Calculated properties

1. third TS in the Ga-O bond-breaking reaction between HF2⁻(aq) and the Ga2O3 model cluster Ga(OH)2(H2O)-OGa(OH)2(H2O), 3 further explicit waters, etchant at 1 mol/L, a path on which the metal first binds the new group; at this point: Ga-O breaks: ωB97M-V/SMD//B3LYP-D4 Ga–O(leaving group) Wiberg bond index 0.12, IAO atomic charge at the Ga centre 1.41 e, leaving-oxygen IAO charge -0.87 e
2. second transition state in the aqueous cleavage of the Ga-O bond of GaF2(H2O)-OGa(OH)2(H2O) (a cluster model of Ga2O3) by H2O2 (keeping its O-O bond), 3 further explicit waters, etchant at 1 mol/L, a path on which the metal first binds the new group; at this point: Ga-O breaks: ωB97M-V/SMD//B3LYP-D4 Ga–O(leaving group) Wiberg bond index 0.06, IAO atomic charge at the Ga centre 1.42 e, leaving-oxygen IAO charge -0.85 e